CH₃CH(CH₃)OH(ads) → CH₃C(CH₃)OH(ads) + H(ads) on Me-amd-precovered (2.5 nm⁻²) Rh(111), 1.57 nm² cell, Me-amd: N,N'-dimethylacetamidinate
functional: RPBE//rev-vdW-DF2
remark: the reactant is unbound in this method, so this means little
transition-state energy relative to the adsorbed reactant: 1.83 eV

pseudomorphic Si₀.₅Ge₀.₅/Si(001), Si atom (bonded to 2 Si at 2.33 to 2.36 Å and 2 Ge at 2.39 to 2.43 Å; 3.9 Å from the defect's centre; 4.9 Å into the Si0.5Ge0.5 from the interface) at a Si vacancy (charge -1; spin moment 1 μB; 7.7 Å into the Si0.5Ge0.5 from the interface) in a stack
functional: hybrid DFT (HSE06)
remark: one small model of the interface
silicon partial atomic charge (IAO scheme, ground state): 0.01 e

electrode reaction [AsO₂(HPO₄)(OH)]²⁻ + 2H⁺ + 2e⁻ ⇄ [As(PO₄)(OH)₂]²⁻ + H₂O (aqueous), ligand, in any protonation state: phosphate
functional: ωB97M-V/SMD//B3LYP-D4 with 12 explicit outer waters plus a DLPNO-CCSD(T) correction found without them
remark: the method's mean absolute error on like measurements is 0.08 V
E°_red (vs. SHE): 0.44 V

monoclinic-phase ZrO₂ (1̄11), bare prior to replacing O with 2 Br (5.3 per square nanometre), recoil ejection of ZrBr2 from the surface, single-trajectory MD, 12.04 eV recoil of the whole ZrBr₂ group along the outward surface normal, 2 Zr-O and 2 Zr-Br bonds to the surface, Zr 1.93 Å below the highest atom, 1.33 nm² cell, 0 K
functional: r2SCAN molecular dynamics
remark: may be off, as the trajectory didn't conserve energy well
change in potential energy ΔU at t = 16.96 fs: 1.01 eV
change in potential energy ΔU at t = 34.95 fs: 2.15 eV
change in potential energy ΔU at t = 55.49 fs: 2.92 eV
change in potential energy ΔU at t = 79.11 fs: 4.08 eV
change in potential energy ΔU at t = 103.11 fs: 5.03 eV
change in potential energy ΔU at t = 132.22 fs: 5.42 eV

protolytic elimination of HF from RhF₆ + CH₃SH to form Rh(CH₃S)F₅ in the gas phase
functional: ωB97X-D3(BJ)
remark: spin-contaminated; a ground state's spin is unsure; a species has a lower, rearranged form
change in entropy from reactants to products at 298 K and 1 bar: 1.5 J/(mol K)
zero-point energy correction to the reaction enthalpy: -4.1 kJ/mol

amorphous In-Zn oxide (In:Zn = 1:5), O atom (bonded to 1 In and 3 Zn at 1.96 to 2.12 Å), defect-free, quenched sample 5
functional: LAK on r2SCAN geometries
remark: such values missed their lab check; a learned potential made the glass
¹⁷O QCC (C_Q): 1.85 MHz

reaction HCOOH* → HCO* + OH* on Ir(111) precovered with 1.9 (MeCp) per nm², 1.61 nm² surface supercell
functional: harmonic transition-state theory on r2SCAN+rVV10//rev-vdW-DF2
remark: the same calculation in rev-vdW-DF2 missed its lab check on clean surfaces' barriers; any barrier to entering the layer is left out
log10 of the probability of reaction per impinging gas molecule at 300 °C, provided the layer does not block it: -0.2

amorphous 4:2:3 indium-gallium-zinc oxide, In atom (with a share of the trapped electrons; neighbours O at 2.10, 2.22, 2.24, 2.37 and 2.45 Å; nearest metal In at 2.82 Å; 2.13 Å from the defect) at an O vacancy holding one H (charge -1; as H on metal; the missing O was bonded to 2 In and 2 Zn; nearest metals In at 1.7 Å, In at 2.1 Å, Zn at 2.3 Å, Zn at 2.3 Å and In at 3.2 Å)
functional: LAK on r2SCAN geometries
remark: such values missed their lab check, which had only other elements; a learned potential made the glass; metals trap two of the electrons, and in HSE06 such forms are almost never as stable as charge +1
C_Q (e²qQ/h) of ¹¹⁵In: -260 MHz
asymmetry η_Q of the quadrupole coupling tensor: 0.71

one Sr atom on free-standing monolayer 1H-MoS2 with a vacancy of one Mo and three of its S neighbours (cut from the upper face)
functional: RPBE on r2SCAN+rVV10 geometries
remark: the same calculation in r2SCAN+rVV10 missed its lab check
energy relative to an adatom on the pristine sheet at the transition state for passing through: -0.49 eV

single quintuple layer of GaInSe₃ in the α-In₂Se₃ type with Se-Ga-Se-In-Se atomic sheets from the bottom, polar phase with the 4-coordinated metal on the bottom, coherent switching at fixed cell from the state with the 4-fold metal below and 6-fold above, s: path length over all atoms
functional: r2SCAN+rVV10
remark: not checked against measurements
middle anion height relative to the mean metal height, up positive, at s = 2.35 Å: -0.06 Å
middle anion height relative to the mean metal height, up positive, at s = 2.73 Å: -0.18 Å
middle anion height relative to the mean metal height, up positive, at s = 3.01 Å: -0.27 Å
middle anion height relative to the mean metal height, up positive, at s = 3.46 Å: -0.37 Å
middle anion height relative to the mean metal height, up positive, at s = 3.75 Å: -0.42 Å
middle anion height relative to the mean metal height, up positive, at s = 4.13 Å: -0.46 Å

alpha-aluminum(III) oxide (space group No. 167), (Hf_Al + Hf_Al) complex, charge 0, spin 1, about Ci symmetry, nucleus: Al with 6 O at 1.77 to 2.03 Å, 3.32 Å from the atom with the most spin, mean of 2 alike
functional: hybrid DFT (HSE06)
remark: the ground state is unsure; the isotropic part lacks core polarization
isotropic ²⁷Al HFCC: 14.2 MHz
²⁷Al anisotropic hyperfine constant b (A∥ = a + 2b): 0.92 MHz

reaction Ru(chd)* → Ru(cyclo[CH2CHCHCHCHCH])* + H* on Al/Ru-terminated RuAl(110), chd: 1,3-cyclohexadiene
functional: harmonic transition-state theory on RPBE//rev-vdW-DF2
remark: an adsorbate's ring lies on the surface, and has nearly left its metal; the barrier may be too low, as DFT didn't follow the whole path
log10 of the reverse rate constant in s⁻¹ at 300 °C, per site at unit coverages: 9.8

cubic indium aluminum arsenide InAl₃As₄ (space group No. 215), Sc_Al defect, ordered alloy, chemical potentials referenced to the elemental phases
functional: hybrid DFT (HSE06)
remark: a hybrid suits this metal reservoir poorly; not checked against measurements
E_form (E_F at midgap): -0.58 eV
energetically most favorable charge state, Fermi level halfway between VBM and CBM: 0.00 e
ΔE_f(q = 0) with the Fermi energy at the VBM: -0.58 eV

hydroxylated m-HfO₂(001) (7.6 bridging OH nm⁻²), reaction O-AlMe(OiPr)* + H2O → O-Al(OH)(OiPr)* + CH4 (co-reactant's ligand exchange; following O-H* + AlMe2(OiPr) → O-AlMe(OiPr)* + CH4; the grafted Al is bonded to two O and one OH of the surface), 1.06 nm² surface cell
functional: rev-vdW-DF2//r2SCAN+rVV10
remark: not checked against measurements
adsorption energy prior to reaction (negative values indicate binding): -0.98 eV
reaction energy after byproduct desorption, relative to the separated reactants: -1.51 eV
reaction energy from isolated reactants to adsorbed products (before desorption): -1.76 eV
E_des of the gas-phase product: 0.25 eV

elementary step HI* → H* + I* on the Si-terminated TaSi₂(101̄2) surface bearing 7.9 pre-adsorbed Si per nm², 1.53 nm² surface supercell
functional: rev-vdW-DF2
I-H bond length in the transition state (breaking bond): 1.89 Å
ν‡ (magnitude of the imaginary frequency, fixed slab): 51 cm⁻¹
q_Bader(ads) at the TS: -0.30 e
ZPVE correction to the forward barrier height: -0.04 eV

non-crystalline Ga-Zn oxide of metal composition Ga:Zn = 1:1, H atom (neighbours Ga at 1.61 Å (which has 3 O), Zn at 1.67 Å (3 O); nearest O at 2.42 and 2.56 Å) at an O vacancy holding one H (charge +1; as H on metal; the missing O was bonded to 2 Ga and 1 Zn; nearest metals Ga at 1.5 Å, Ga at 2.1 Å, Zn at 2.3 Å, Ga at 3.3 Å and Ga at 3.4 Å)
functional: DFT (r2SCAN)
remark: such values missed their lab check, which had only other elements; a learned potential made the glass
²H NMR quadrupolar coupling parameter C_Q: 0.078 MHz
asymmetry η_Q of the quadrupole coupling tensor: 0.45